Zr2HfN in #71, (001) plane strained biaxially by +0.75% / r²SCAN / longest distance from Zr to its first shell of neighbours 2.274 Å / strain normal to the (001) plane -0.459 %